DFT results

## TiMn2B4 (space group Immm)
DFT (r2SCAN) results
density: 5.61 g/cm³
cohesive energy: 5.84 eV/atom
states at Fermi level: 0.265 per eV per atom

## lithium nickel antimonide LiNiSb (space group F$\bar{4}$3m, cubic)
DFT (PBEsol) results
density: 6.28 g/cm³
states at Fermi level: 0.55 per eV per atom

## aluminum uranium oxide AlUO$_{3}$ (space group Pm$\bar{3}$m, cubic)
r2SCAN+U results
density: 9.69 g/cm³
energy above competing phases: -12 meV/atom

## Cu2BeSiSe4 (space group I-42m)
DFT (r2SCAN) results
density: 5.06 g/cm³
cohesive energy: 3.77 eV/atom

## CsTlF3 (space group C2/m)
r2SCAN+rVV10 results
density: 6.17 g/cm³
energy above competing phases: 0 meV/atom
cohesive energy: 3.64 eV/atom

## lead monosulfide (space group C2/m, monoclinic)
DFT (r2SCAN) results
density: 6.98 g/cm³
energy above competing phases: 29 meV/atom
cohesive energy: 3.52 eV/atom
measured: PbS (Fm-3m): density 7.5 g/cm³ (300 K), cohesive energy 570 kJ/mol (heats of formation)

## K2O (space group P-62m)
DFT (r2SCAN) results
density: 2.68 g/cm³
energy above competing phases: 44 meV/atom
cohesive energy: 2.64 eV/atom
measured: K2O (Fm-3m): density 2.35 g/cm³, cohesive energy 189.2 kcal/mol (atomization energy per formula unit)

## ordered Hf$_{0.5}$Zr$_{0.5}$OSe (space group P4mm, tetragonal)
DFT (r2SCAN) results
density: 7.22 g/cm³
energy above competing phases: 63 meV/atom
cohesive energy: 6.42 eV/atom

## ordered Ga$_{0.5}$Al$_{0.5}$As (space group P$\bar{4}$m2, tetragonal)
DFT (r2SCAN) results
density: 4.49 g/cm³
energy above competing phases: 1 meV/atom
cohesive energy: 3.58 eV/atom

## cesium barium phosphide CsBaP (space group P4/nmm, tetragonal)
r2SCAN+rVV10 results
density: 4.00 g/cm³
cohesive energy: 3.06 eV/atom

## Li-Pd-Cu compound LiPdCu$_{4}$ (space group Cmmm, orthorhombic)
DFT (r2SCAN) results
density: 8.42 g/cm³
energy above competing phases: 9 meV/atom
cohesive energy: 3.67 eV/atom
states at Fermi level: 0.26 per eV per atom

## LuCuTeSe (space group P3m1, trigonal)
DFT (r2SCAN) results
density: 7.57 g/cm³
energy above competing phases: 100 meV/atom
cohesive energy: 4.38 eV/atom

## NbOI2 (space group C2)
optB86b-vdW results
density: 5.57 g/cm³

## Sc2WO6 (space group P321)
DFT (r2SCAN) results
density: 5.84 g/cm³
energy above competing phases: -9 meV/atom
cohesive energy: 6.88 eV/atom

## sulfurous anhydride (space group Aea2, orthorhombic)
rev-vdW-DF2 results
density: 1.99 g/cm³
energy above competing phases: -88 meV/atom
measured: SO2 (phase not stated): density 1.9 g/cm³

## sodium vanadium trioxide (space group R$\bar{3}$, rhombohedral)
DFT (r2SCAN) results
density: 3.58 g/cm³
cohesive energy: 5.31 eV/atom
measured: NaVO3 (β, metamunirite, Pnma): density 2.92 g/cm³ (calculated from unit cell, X-ray)

## barium silver germanide Ba$_{2}$Ag$_{3}$Ge$_{5}$ (space group P$\bar{4}$m2, tetragonal)
DFT (PBE) results
density: 6.75 g/cm³
energy above competing phases: 21 meV/atom
cohesive energy: 3.33 eV/atom
states at Fermi level: 0.35 per eV per atom

## monoclinic disilver carbonate
r2SCAN+D4 results
density: 6.25 g/cm³
energy above competing phases: -87 meV/atom
measured: density 6077 kg/m³ (298 K)

## caesium thiocyanate (space group Pnma, orthorhombic)
DFT (r2SCAN) results
density: 2.97 g/cm³
energy above competing phases: 7 meV/atom
cohesive energy: 4.57 eV/atom
measured: density 2.98 g/cm³ (orthorhombic)

## K2Ag3BH4 (space group R3)
r2SCAN+rVV10 results
density: 3.66 g/cm³
energy above competing phases: 69 meV/atom
cohesive energy: 2.91 eV/atom
states at Fermi level: 0.14 per eV per atom

## barium magnesium bismuth antimonide BaMgBiSb (space group P4/nmm, tetragonal)
r2SCAN+rVV10 results
density: 6.16 g/cm³
energy above competing phases: 1 meV/atom
cohesive energy: 3.25 eV/atom
states at Fermi level: 0.16 per eV per atom

## BeICl (space group Pbam, orthorhombic)
r2SCAN+rVV10 results
density: 3.15 g/cm³
energy above competing phases: 37 meV/atom
cohesive energy: 3.36 eV/atom

## SrAuGe (space group P-6m2)
DFT (r2SCAN) results
density: 7.82 g/cm³
energy above competing phases: -1 meV/atom
cohesive energy: 3.78 eV/atom
states at Fermi level: 0.48 per eV per atom

## sodium magnesium manganese germanide NaMgMnGe$_{2}$ (space group P4/nmm, tetragonal)
DFT (r2SCAN) results
density: 3.97 g/cm³
cohesive energy: 2.87 eV/atom
states at Fermi level: 0.282 per eV per atom

## NaMg3N (space group P63/mmc)
r2SCAN+rVV10 results
density: 1.86 g/cm³
energy above competing phases: 311 meV/atom
cohesive energy: 2.44 eV/atom
states at Fermi level: 0.28 per eV per atom

## lithium tetrahydridoberyllate (space group Fd$\bar{3}$m, cubic)
DFT (r2SCAN) results
density: 0.87 g/cm³

## C14 Laves phase ScRe$_{2}$
r2SCAN+rVV10 results
density: 13.57 g/cm³
energy above competing phases: -162 meV/atom
cohesive energy: 7.09 eV/atom
states at Fermi level: 0.66 per eV per atom

## thallium antimonide TlSb$_{2}$ (space group Imma, orthorhombic)
DFT (r2SCAN) results
density: 7.80 g/cm³
cohesive energy: 2.29 eV/atom
states at Fermi level: 0.513 per eV per atom

## Pb$_{3}$Sn(CO$_{3}$)$_{4}$ (space group R3m, rhombohedral)
DFT (r2SCAN) results
density: 6.14 g/cm³
energy above competing phases: 60 meV/atom
cohesive energy: 5.26 eV/atom

## ordered CsZnAs$_{0.5}$P$_{0.5}$ (space group P$\bar{6}$m2, hexagonal)
r2SCAN+rVV10 results
density: 4.81 g/cm³
energy above competing phases: 9 meV/atom
cohesive energy: 2.48 eV/atom

## GeTe$_{3}$I$_{2}$ (space group P$\bar{3}$m1, trigonal)
rev-vdW-DF2 results
density: 5.60 g/cm³
energy above competing phases: 48 meV/atom

## half-Heusler titanium nickel stannide (space group F$\bar{4}$3m, cubic)
DFT (r2SCAN) results
density: 7.27 g/cm³
energy above competing phases: -144 meV/atom
cohesive energy: 4.78 eV/atom
measured: density 7.14 g/cm³ (AgAsMg type, powder, X-ray density)